Within PBEsol+D3(BJ), a Tl_Cd center in a sheet of CdBr2 (1 in 12) is found to have an E_vac − E_VBM of 5.85 eV.